Computed values

According to HSE06-D3(BJ)//r²SCAN+rVV10, the reaction O-H* + Hf(OiPr)4 → O-Hf(OiPr)3* + iPrOH (Hf(OiPr)4 = tetraisopropoxohafnium) at a full inhibitor layer of (dimethylamino)trimethylsilane (bound by SiMe3(NMe2) + H* → SiC3H9* + C2H7N; 2.5 per nm²) on amorphous HfO2 with 6.7 OH per nm² (1.19 nm² cell) (remark: not checked against measurements; a surface atom is drawn up, over an unknown barrier; one patch of a glass that a learned potential made) has a reaction energy from the separated reactants to the adsorbed products of -0.42 eV and an overall energy change of reaction from isolated reactants to isolated products of 0.17 eV. According to HSE06-D3(BJ)//r²SCAN+rVV10, dicarbonyl(methylcyclopentadienyl)(nitrosyl)molybdenum adsorbed on a full inhibitor layer of bis(dimethylamino)dimethylsilane (bound by SiMe2(NMe2)2 + H* → SiC4H12N* + C2H7N; 2.1 per nm²), less one molecule per cell, on amorphous SiO$_2$ surface with an OH density of 4.1 nm⁻² (A = 1.45 nm² per cell) (remark: not checked against measurements; one patch of a glass that a learned potential made; the reference layer relaxed to a lower form; the slab has a lower form) has a molecular adsorption energy (negative if bound) of -0.85 eV. At the transition-state theory on optB88-vdW//r²SCAN+rVV10 level, the reaction C7H18NSi* + H2 → SiMe3(NEt2) + H* at a full inhibitor layer of (diethylamino)trimethylsilane (bound by SiMe3(NEt2) → SiC7H18N* + ½ H2; 1.9 per nm²) on bare ruthenium(0001) (1.57 nm² slab cell, gas phase at 10 Pa) (remark: r2SCAN+rVV10 missed its lab check on layers' densities and losses; other bonds change too) shows an Arrhenius activation energy for product desorption into the gas phase at 250 °C of 0.94 eV and a log10 k in s⁻¹ for the product desorption step at 250 °C of 10.3. According to transition-state theory on ωB97M-V//r²SCAN+rVV10, H2 adsorbed on amorphous Al2O3 with 7.2 OH per nm², carrying the product of O-H* + RuCpEt(CO)2 → O-RuEt(CO)2* + CpH (1.11 nm² slab cell, gas phase at 10 Pa) (remark: not checked against measurements; one patch of a glass that a learned potential made; the precursor's own reaction is doubtful; the slab has a lower form) has a log10 of the fractional coverage of physisorbed or chemisorbed intact molecules in equilibrium with the gas at 250 °C, not counting reactions of -7.5. At the optB88-vdW//r²SCAN+rVV10 level, H2 adsorbed on hydroxylated monoclinic ZrO2(-111), with 4.5 bridging OH per nm², carrying the product of Ru(chd)(CO)3 → Ru(chd)(CO)2* + CO (A = 1.33 nm² per cell) (remark: not checked against measurements) shows a molecular adsorption energy (negative if bound) of -0.13 eV. At the optB88-vdW//r²SCAN+rVV10 level, the reaction CoCp(CO)2 → Co(CO)2* + C5H5* (CoCp(CO)2 = dicarbonyl(cyclopentadienyl)cobalt) on bare cobalt(0001) (A = 0.84 nm² per cell) (remark: r2SCAN+rVV10 missed its lab check on barriers; a higher saddle may lie on the way; a lower path may exist; a structure isn't fully relaxed; an unconfirmed saddle; other bonds change too) shows an energy barrier with respect to the adsorbed state of 0.37 eV, a transition-state energy referenced to the reactants at infinite separation of -2.08 eV and a highest energy barrier from a minimum lying on the path itself of 0.03 eV. According to optB88-vdW//r²SCAN+rVV10, the reaction Ru(acac)(CO)2* + H2 → RuH(CO)2* + Hacac on amorphous Ta2O5 with 4.7 OH per nm², carrying the product of O-H* + Ru(acac)2(CO)2 → O-Ru(acac)(CO)2* + Hacac (1.27 nm² cell) (remark: not checked against measurements; one patch of a glass that a learned potential made; the precursor's own reaction is doubtful; the reference surface relaxed to a lower form; the slab has a lower form) has a reaction energy from the separated reactants to the adsorbed products of 0.39 eV, an overall energy change of reaction from isolated reactants to isolated products of 1.17 eV and a reaction energy for desorption of the gaseous product of 0.78 eV. According to transition-state theory on rev-vdW-DF2//r²SCAN+rVV10, H2 adsorbed on TiN(111), with a full layer of O in the places of the next N, and H on one O in three, carrying the product of O-H* + Ru(EtCp)(NC4H4) → O-Ru(EtCp)* + pyrrole (A = 0.93 nm² per cell) (remark: not checked against measurements; the precursor's own reaction is doubtful) has an activation energy for molecular desorption from the Arrhenius equation at 250 °C of 0.02 eV, a base-10 logarithm of the rate constant for desorption of the intact molecule in s⁻¹ at 150 °C of 12.8, a base-10 logarithm of the rate constant for desorption of the intact molecule in s⁻¹ at 250 °C of 12.9, a base-10 logarithm of the rate constant for desorption of the intact molecule in s⁻¹ at 350 °C of 12.9 and a base-10 logarithm of the rate constant for desorption of the intact molecule in s⁻¹ at 450 °C of 12.9.